Simulation summary

DFT (PBEsol) gives LaCo₂Pt₃ (Cmmm) a net spin moment of 0.59 μB per atom.
r2SCAN meta-GGA gives N_O (site 3 of 4) in BaGa₄O₇ (C2/c) (1/14 substitution) a substitution energy E_sub of 4.83 eV.